CuGa2SiO6 (P-6m2) was studied in r²SCAN+D3(BJ), where its average DOS within approximately ±0.2 eV of the Fermi level equals 0.164 states/eV per atom. ZrSnPt2Se8 (P1) was studied in rev-vdW-DF2, where its energy relative to the P2/m ordering equals -18.65 meV/atom. Within MS-PBEl, Fe<sub>5</sub>Si<sub>7</sub> (I4mm, No. 107) is found to have a computed E<sub>g</sub> of 0.00 eV. Ni<sub>2</sub>Au<sub>2</sub>TeO<sub>6</sub> (C2/m, No. 12) (on the lattice of Ag2Ni2TeO6) was studied in PBEsol, where its avg. NN distance r<sub>NN</sub> equals 2.050 Å and its mean distance between the gold site and the 4 closest atoms equals 2.386 Å. Within optB88-vdW, TlAuSc<sub>2</sub> (P4/mmm, No. 123) is found to have a Debye temperature Θ<sub>D</sub> from the average sound velocity of 213.0 K. Within rev-vdW-DF2, In<sub>4</sub>SnSe<sub>7</sub> (P-3m1, No. 164) (remark: doubtful) is found to have a mean atomic volume of 25.8 Å³/atom. ZnHg<sub>2</sub>La (Fm-3m, No. 225) was studied in LDA, where its compression modulus equals 75 GPa. Within PBEsol, AlBiCl<sub>6</sub> (R-3, No. 148) is found to have a formation energy of -1.24 eV per atom. CF<sub>3</sub>I (Cmce, No. 64) (at 0.5 GPa) was studied in r²SCAN+D3(BJ), where its effective mass of electrons equals 9.17 m_0. SmAu2Ge2 (I4/mmm) was studied in PET-OMat-S (machine-learned potential), where its mean atomic volume equals 20.6 Å³/atom. Within PBEsol, TaLaP<sub>2</sub> (R-3m, No. 166) is found to have a formation energy of -1.10 eV per atom. SnSSe (Pmn2<sub>1</sub>, No. 31) was studied in r²SCAN+D3(BJ), where its mean atomic volume equals 24.7 Å³/atom. Within TASK, GaPd<sub>2</sub>Ba (R-3m, No. 166) (-1.5% biaxial strain in the (0001) plane, other dimensions held) is found to have an average DOS within approximately ±0.2 eV of the Fermi level of 0.417 states/eV per atom and a Fermi velocity averaged over the Fermi surface of 5.856 10⁵ m/s. Within mBEEF, IrMnO<sub>4</sub> (P2/m, No. 10) (-1% biaxial strain in the (100) plane) (remark: doubtful) is found to have a computed E<sub>g</sub> of 0.00 eV. MoZrS<sub>4</sub> (C2/m, No. 12) was studied in rev-vdW-DF2, where its compression modulus equals 45 GPa. Within HSE06, Ru<sub>4</sub>ZrMg<sub>2</sub>Ge (P4/mmm, No. 123) is found to have a computed E<sub>g</sub> of 0.00 eV.